DFT results

- MgLa2PbO6 (R-3): HSE06 hybrid DFT onset of strong absorption (10 per μm) 4.885 eV, reflectance at 589 nm 11.85 %, refractive index at 589 nm 2.050, extinction coefficient at 589 nm 0.000, refractive index at 193 nm 2.191, extinction coefficient at 193 nm 0.439
- O (oxygen) (Cmcm): HSE06+D3 onset of strong absorption (10 per μm) 2.425 eV, reflectance at 589 nm 23.01 %, refractive index at 589 nm 2.844, extinction coefficient at 589 nm 0.008, refractive index at 193 nm 0.988, extinction coefficient at 193 nm 0.000 [experiment: O2 (solid): refractive index 1.25 (4 K)]